Computed values

| formula | symmetry | case | method | remark | result | observed |
|---|---|---|---|---|---|---|
| Sn2As2Te5 | P-3m1, #164 | biaxially strained by -1.5% in the (0001) plane, cell otherwise fixed | r2SCANh | doubtful | theoretical smallest direct gap 0.449 eV | - |
| Ca2Cu6P5 | I4/mmm | - | DFT (r2SCAN) | - | volume 15 Å³/atom | - |
| Mg3CdIr4Rh4Al4 | P-43m, #215 | - | SCAN | doubtful: it includes the strain energy of another functional's geometry | formation energy -0.8 eV/atom | - |
| BiPO4 | I41/amd, #141 | - | DFT (PBEsol) | - | theoretical band gap 4.5 eV | BiPO4 (phase not stated): band gap 4.2 eV (approximate value) |
| BaSr2CaMg4Co4Ge8 | I4/mmm | - | MACE-MPA-0 (machine-learned potential) | without LO-TO splitting | highest zone-center phonon frequency 366 cm-1 | - |
| Pb6CdSnSe8 | P2/m, #10 | uniaxially strained by -1.5% along [100], zero transverse strain | BEEF-vdW | - | energy relative to the unstrained cell 1.674 meV/atom; uniaxial stress, positive in tension -1.149 GPa | - |
| Pd3AuSn2Sb6 | R-3, #148 | - | MACE-MPA-0 (machine-learned potential) | without LO-TO splitting | highest zone-center phonon frequency 174 cm-1 | - |
| HfVMoGa4 | I-4m2, #119 | - | PET-OMAD-S (machine-learned potential) | - | elastic constant C44 76.03 GPa; Poisson's ratio (Hill average) 0.253; longitudinal speed of sound in a polycrystal 5.240 km/s; transverse speed of sound in a polycrystal 3.012 km/s; elastic Debye temperature 401.5 K | - |
| TiMoSeTe3 | P-6m2 | - | DFT (LDA) | - | density of states within about 0.4 eV of the Fermi level 0.499 states/eV per atom | - |
| PtAg2CuIn2 | P3m1, #156 | - | DFT (LDA) | doubtful: it includes the strain energy of another functional's geometry | formation energy -0.1 eV/atom | - |
| TlNO2 | P3121 | -2.4% biaxial strain in the (0001) plane | DFT (r2SCAN) | - | volume 16 Å³/atom | - |
| Sr3NbFe2S9 | P-3m1, #164 | - | hybrid DFT (HSE06) | - | net magnetic moment 0.6 μB/atom | - |
| MgRh4Al3 | I41/amd | - | DFT (r2SCAN) | - | formation energy -1.1 eV/atom | - |
| HfAuAg | I4mm | - | DFT (PBEsol) | - | density of states within about 0.2 eV of the Fermi level 0.509 states/eV per atom; mean Fermi velocity 2.454 10⁵ m/s; elastic constant C11 165.2 GPa; elastic constant C12 172.4 GPa; elastic constant C13 119.0 GPa; elastic constant C33 264.9 GPa | - |
| InSb3S2Te4 | Pm, #6 | biaxially strained by -2% in the (001) plane | SevenNet-0+D3(BJ) (machine-learned potential) | - | energy relative to the unstrained cell 3.234 meV/atom; mean in-plane stress, positive in tension -0.870 GPa | - |
| Ba2RhAu | R3m, #160 | - | DFT (LDA) | - | theoretical band gap 0.0 eV | - |